{"formula": "Al3Nb", "sg": "I4/mmm", "case": "interstitial O next to a vacancy of Nb, D022 structure", "xc": "PBEsol", "remark": "not checked against measurements", "formation energy relative to the most stable O site in the extreme Al-rich limit, where a native defect has zero formation energy [eV]": 0.00, "formation energy relative to the most stable O site in the extreme Nb-rich limit, where a native defect has zero formation energy [eV]": 1.23, "ΔEf relative to the most stable O site (midpoint chemical potentials) [eV]": 0.00}
{"formula": "Al5W", "sg": "P6322", "case": "interstitial O next to a vacancy of W", "xc": "RPBE", "remark": "not checked against measurements", "formation energy relative to the most stable O site in the extreme Al-rich limit, where a native defect has zero formation energy [eV]": 0.60, "formation energy relative to the most stable O site in the extreme W-rich limit, where a native defect has zero formation energy [eV]": 3.00, "ΔEf relative to the most stable O site (midpoint chemical potentials) [eV]": 1.80}